First-principles data

NHN adsorbed on Ir(111) | rev-vdW-DF2 | nearest-neighbour N_ads–Ir_surf distance: 1.97 Å | nitrogen–nitrogen bond length in the adsorbate: 1.25 Å | adsorbate N–H bond length: 1.03 Å